First-principles data

Q: What does ωB97M-V//ωB97X-D3(BJ) give for the gas-phase dissociative electron attachment e⁻ + MoCp2Br2 → MoCp2Br⁻ + Br (remark: not checked against measurements)?
A: The thermochemical threshold energy at 0 K is 1.16 eV.

Q: What does LAK on r2SCAN geometries give for Pb-substituted SiGe (F-43m, 3.12% Pb occupancy on the Si site, 7.3×10²⁰ cm⁻³) (long-range-ordered alloy, regularly spaced neutral dopants, constrained to the pristine r2SCAN cell, no SO coupling) (remark: not checked against measurements)?
A: The band velocity relative to the undoped band's (corrected for the array's band folding, conduction band, at the level that one electron per dopant would reach) is 1, the spectral weight kept by the unfolded band (conduction band, at the level that one electron per dopant would reach) is 92 %, the share of the band on Pb (conduction band, at the level that one electron per dopant would reach) is 2.2 % and the share of the band on the replaced atom before doping (conduction band, at the level that one electron per dopant would reach) is 1.5 %.

Q: What does r²SCAN give for a-SiOₓ with x = 1.5 and one extra La atom (defect charge 0, energetically preferred site of each cell, arithmetic mean over cells) (remark: this method missed its lab check; the glass is a bond-switching model)?
A: The distance from La to its nearest atom is 2.12 Å.

Task: estimate the PBEsol result for Hf-alloyed SrTiO3 perovskite with 1 Hf on the Ti sublattice per 4 formula units (vanishing stress tensor) (remark: not checked against measurements).
Answer: energy relative to 0.75 perovskite SrTiO3 + 0.25 perovskite SrHfO3 52.6 meV per formula unit